Task: estimate the HSE06 result for the Ge_{As} defect in Ag2VAsO6 (P-1) (sublattice concentration 1/4).
Answer: theoretical maximum gap around the Fermi energy 2.211 eV, theoretical E_LUMO − E_HOMO 0.414 eV, total spin magnetic moment of the cell 1 μB and largest on-site spin moment 0.211 μB

Task: estimate the r2SCAN result for MgAgZn2Se4 (I-42m).
Answer: unit-cell edge length a 5.641 angstrom and c 12.27 angstrom

Q: What does r2SCAN+SOC give for the Bi_{Sn} defect in U2Ru2Sn (P4/mbm) (sublattice concentration 1/6) (remark: doubtful: it includes the strain energy of another functional's geometry)?
A: The substitution energy E_sub is 0.6 eV.

Task: estimate the HSE06 result for a 2D sheet of Zr6S3Se8Cl (near configuration) (remark: doubtful: the k-mesh, or the interpolation on it, may be too coarse).
Answer: theoretical maximum gap around the Fermi energy 1.079 eV